| Crystal | System | Method | Remark | Infrared band strength per cell, summed over the two in-plane axes [km/mol] |
|---|---|---|---|---|
| hydroxylated (101) face of α-cristobalite SiO₂ with 4.9 OH nm⁻² present as single silanols | band of the antisymmetric Hf-Cl stretch of Cl bonded to Hf (mixed with the skeletal bend at Hf bonded to two Cl and three O; 2 modes per cell) at the reacting site after the step O-HfCl3* + iPrOH → O-HfCl2(OiPr)* + HCl (earlier: HfCl4 binds at O-H and loses Cl as HCl), cell area 1.6 nm² | PBEsol | not checked against measurements; another conformer than in r2SCAN+rVV10; the product may have lower forms; less sure, as it couples to atoms that were held; rough, from few k-points | 130 |